Calculated properties

Task: estimate the PBEsol ΔSCF on r2SCAN+rVV10 geometries result for a C atom (in a molecule with no bond to the surface; bonded to H and 2 C) of intact adsorbed acetylacetone (enol) on α-cristobalite SiO2(101) with 2.4 OSiMe3 and 2.4 OH per nm² (coverage 0.61 per nm²) (remark: its lab check passed, but had no case like this; one of several forms of this termination; at best metastable, as a reacted form is lower).
Answer: core-level C 1s binding energy (from the vacuum level of the adsorbate-free surface, calibrated to one measured line) 289.86 eV